According to DFT-r2SCAN, the (0 4 1) face of PdCu5Ga2 intermetallic (Pbam) has a work function of 4.80 eV.

According to r2SCAN with the gap of HSE06, with independent particles, Na4TiO4 (P-1) has a film's extinction coefficient k at 633 nm of 0.00 and a film's refractive index n at 633 nm of 1.70.

At the DFT-PBEsol level, the (1 2 1) face of Ta4W intermetallic (I4/m) shows a surface energy of 2.81 J/m².

According to the bands' velocities (r2SCAN, with PBEsol's spin-orbit correction), SrHgAl intermetallic (Pnma) (spin-orbit: if heavy) has a plasma energy in r2SCAN, with any correction for spin-orbit coupling of 3.10 eV.